{"compound": "Cl4F2Rb2V(110)", "space_group": "C2/m, no. 12", "system": "22.4-Å-thick slab", "method": "HSE06", "EA [eV]": 4.48}